First-principles data

PBE0 run on ScAlN2 (P3m1), at 2.5 GPa finished: theoretical energy gap = 5.22 eV
HSE06 hybrid DFT run on ilmenite-type ZnSiO3 (R-3), -0.75% uniaxial strain along [1-100] finished: theoretical energy gap = 5.95 eV